AlCl2* on Rh(111) by RPBE//rev-vdW-DF2 (remark: the same calculation in rev-vdW-DF2 missed its lab check; some starts fell apart, so it may be short-lived) -> formation energy relative to Al(s), HCl(g) and H₂(g) -3.21 eV